First-principles data

GeSi2VZr2 [#65]; N12; formation energy -0.6 eV/atom
MgTaZr2 [#65]; r2SCAN meta-GGA; formation energy 0.1 eV/atom
Na2ScO6Cl [R-3]; DFT (PBEsol); formation energy -1.1 eV/atom
AgAu2Cu3In3Y3 [#44]; PET-MAD-S 1.6 (machine-learned potential); formation energy -0.5 eV/atom
Au2IrZn3Zr3 [#189]; r2SCAN meta-GGA; formation energy -0.6 eV/atom
SiTa2 [#194]; DFT (PBEsol); formation energy -0.3 eV/atom [observed: SiTa2 (I4/mcm): formation enthalpy = -126 kJ/mol (298 K)]
MoPt10W [#12]; DFT (PBEsol); formation energy -0.2 eV/atom
Ge2PtSiSr [#107]; N12; formation energy -0.6 eV/atom